Compound, Symmetry, System, Method, Remark, Result
W at the Σ3 (111)[1-10] symmetric tilt grain boundary in bcc Mo, -, "substituting for Mo, 1.45 solute atoms per nm²", r2SCAN, the solute's site lies off the boundary plane, closest W-Mo approach 2.73 Å; Bader partial charge on the W solute -0.12 e; additional expansion perpendicular to the boundary plane vs. the clean boundary 0.00 Å
CH2CCHC* → CHCCHC* + H* on the Ni/Si-terminated NiSi(010) surface (lattice parameters b < a < c), -, -, RPBE//rev-vdW-DF2, the surface itself rearranges, activation barrier relative to the adsorbed reactant 1.29 eV
a-SiO2 slab with 4.1 surface OH per nm², -, "reaction O-[C4H12NSi]* + HfCp2Cl2 → O-Hf(C5H5)2Cl* + [C4H12NSi]Cl (HfCp2Cl2 = dichlorobis(cyclopentadienyl)hafnium) at a full inhibitor layer of bis(dimethylamino)dimethylsilane (bound by SiMe2(NMe2)2 + H* → SiC4H12N* + C2H7N; 2.1 per nm²), cell footprint 1.45 nm², gas pressure set to 10 Pa", transition-state theory on HSE06-D3(BJ)//r2SCAN+rVV10, not checked against measurements; a higher saddle may lie on the way; one patch of a glass that a learned potential made; the slab has a lower form; with estimated vibrations, log10 of the rate constant from the adsorbed state in s⁻¹ at 250 °C -20.4
gas-phase reaction WF6 + Si(OH)(CH3)(OSiH3)2 → W(OSi(CH3)(OSiH3)2)F5 + HF, -, second reactant: a molecular model of a silanol beside a methyl; surface modeled: a low-k organosilicate, ωB97X-D3(BJ), -, "Δ_rS(298 K, 1 bar) -29.8 J/(mol K); change in zero-point energy on reaction -4.5 kJ/mol"
Σ25 (534)[11-2] symmetric tilt grain boundary in CsCl-type RuAl, -, -, PBEsol, not checked against measurements, separation energy 4.57 J m-2
gas-phase dissociative electron attachment e⁻ + Zr(OtBu) → Zr⁻ + OtBu, -, -, B2GP-PLYP-D3(BJ)//ωB97X-D3(BJ), not checked against measurements; spin-contaminated; an atom's spin-orbit lowering may be too small, thermochemical reaction threshold ΔE(0 K) 4.82 eV
monoclinic HfO2, P21/c, "N on O's site, on the O site with 3 Hf neighbours at a mean 2.08 Å, net spin 1 μB at charge +4 and 0 μB at charge +3, in a metastable form at charge +4", DD-r2SCAN, it has rearranged away from the named sites; one charge is never the lowest (negative U), "mass-weighted displacement ΔQ between charge states +4 and +3 2.84 amu^½ Å; largest atom displacement on changing charge state, +4/+3 0.16 Å"
SiH3SiHSiH3* dissociation into SiH3SiH* and SiH3* on the Co/Si-terminated CoSi2(110) surface, -, -, RPBE//rev-vdW-DF2, "an adsorbate has partly split; the barrier may be far too high, as the path may not begin at the reactant's lowest pose; no saddle, as the path falls straight to the products", "top of the proposed energy profile, referenced to the adsorbed reactant 0.51 eV"
wurtzite Al0.75Sc0.25N co-doped with Be on 8.33% of cation sites and O on 8.33% of anion sites, -, "cell and ions relaxed to zero stress, single Al32Sc12Be4N44O4 SQS cell", PBEsol, the same calculation in r2SCAN+rVV10 missed its lab check, "thickness-extensional coupling factor squared, k_t² 21.1 %"
reaction Ru(dmpd)2(g) + 4 chd(g) → Ru(s) + 4 cyclo[CH2CH2CH2CH2CHCH](g) + 7/3 C6H6(g), -, "chd: 1,3-cyclohexadiene, dmpd: 2,4-dimethylpentadienyl", ωB97M(2) with measured sublimation enthalpies, the same calculation in ωB97M-V missed its lab check, ΔH_298K for the reaction -3.96 eV
the reaction RhCl(PF3)2* → Rh(PF3)2* + Cl* on Rh(211), -, -, harmonic transition-state theory on rev-vdW-DF2, this method missed its lab check on barriers; a bond is so stretched that an adsorbate may be little more than its pieces; it probably has a faster way to split, log10(k_f/s⁻¹) at 200 °C 11.5; log10(k_f/s⁻¹) at 300 °C 11.6; log10(k_f/s⁻¹) at 400 °C 11.7
Si dangling bond (backed by two Si and one O) with added SH near the interface of HfO2/SiO2 on Si(001), -, "d = 0.6 Å into Si, interface 1: upper Si(001)/SiO2", r2SCAN, "one site in one model; the site was built around H, so may be tight; a lower structure may be missing; not checked against measurements", "passivation reaction energy (negative if exothermic) exchanging atoms with orthorhombic S8 and H2 molecules (Fermi level at mid-gap of Si) -1.49 eV; reaction energy for passivation by H2S with release of 1/2 H2 (E_F at Si mid-gap, negative = exothermic) -1.21 eV"
the reaction CHCHC(CHC)CHC* → CCHC(CHC)CHC* + H* on Co(0001), -, -, RPBE//rev-vdW-DF2, -, activation barrier relative to the adsorbed reactant 0.62 eV
cubic diamond (C), -, "substitutional Ce atom, charge state +2", PBEsol, "from a small supercell, whose images affect the defect strongly", distance between Ce and its nearest C neighbour 1.86 Å; bond-stretching force constant k between Ce and its nearest C neighbor 25.1 eV/Å²; 2nd to 4th shortest Ce–C interatomic distance 2.01 Å; k_stretch(Ce–C) for the 2nd–4th closest C atoms to Ce 21.3 eV/Å²
a-InGaZnO4 at a low density of 5.53 g/cm³, -, "In atom (neighbours O at 2.10, 2.11, 2.17 and 2.24 Å; nearest metal Ga at 2.99 Å; 1.77 Å from the defect) with the most spin in its sphere at an O vacancy (charge +1; the missing O was bonded to 3 In and 1 Ga; nearest metals In at 1.8 Å, Ga at 2.0 Å, In at 2.5 Å, In at 2.6 Å and Zn at 3.2 Å)", r2SCAN, not checked against measurements; a learned potential made the glass; this method's Ga and In couplings were 30 to 70% too small in two measured radicals; the isotropic part lacks core polarization; this form is never the stable one in HSE06, A_iso(¹¹⁵In) 1815 MHz; principal ¹¹⁵In hyperfine coupling constant of least magnitude 1742 MHz; middle eigenvalue of the In-115 hyperfine matrix (ordered by magnitude) 1746 MHz; principal ¹¹⁵In hyperfine coupling constant of greatest magnitude 1957 MHz
a shorted capacitor of polar (Pca21) ZrO2 (111) between Mo(111) electrodes, -, "6 cation planes thick, bcc Mo strained to fit the film, abrupt single-domain model, polarization counted from cubic fluorite", r2SCAN+rVV10, not checked against measurements; the electrode is strained by up to 6.8%, electric field in the film perpendicular to the interfaces (positive in the polarisation direction) 2.4 MV/cm